PET-MAD-S 1.6 (machine-learned potential) run on CsBa2F5 in I4/mmm finished: cell volume per atom = 22 Å³ per atom